DFT results

[ωB97M-V/SMD//B3LYP-D4] TS for Al-N bond rupture in Al(OH)F(H2O)-NHAl(OH)2(H2O) (cluster model of AlN) by aqueous OH⁻, 3 further explicit waters, etchant at 1 mol/L, hydrolysis; at this point: Al-N breaks: WBI of the Al–N bond to the leaving group = 0.12, central Al atomic charge (IAO) = 1.51 e, partial charge on the leaving nitrogen from intrinsic atomic orbital analysis = -1.08 e